| Crystal | Case | Method | Average DOS within approximately ±0.4 eV of the Fermi level [states/eV per atom] | Spin polarization P close to the Fermi level [%] | net spin magnetisation per cell [μ_B] | Maximum local spin moment [μ_B] |
|---|---|---|---|---|---|---|
| face-centered cubic rhodium | substitutional Co dopant, substituted fraction x = 1/27 | r2SCAN | 1.336 | 4.76 | 3.581 | 2.204 |